Simulation summary

According to r2SCAN meta-GGA, As diffusion along the coincidence interface of Rh(111) with Al-terminated α-Al2O3(0001) (lattices matched 3:1 by surface cells, in-plane rotation 30°, Al2O3 lattice strained to fit by -2.2% and -2.2%) (remark: this method missed its lab check; an idealized interface; the cell's two interfaces act on each other across the thin layer) has an energy of the substitutional As above the most stable state of As there of 0.00 eV and an energy of the pair of substitutional As and a vacancy on Rh sites above the most stable state of As there of 0.11 eV.